DFT results

crystal  symmetry  method  result  observed
MgIn2Se4 (magnesium indium selenide)  P21/m, no. 11  DFT-r2SCAN  net magnetization 0.0 μB per atom  -
rhombohedral zinc thioindate  R3m, no. 160  r2SCAN+rVV10  calculated density 4.42 g/cm³; energy above the lowest-energy combination of other phases 79 meV/atom; cohesive energy Ec 3.51 eV/atom  density = 4.38 g/cm³ ((III)a layered polytype)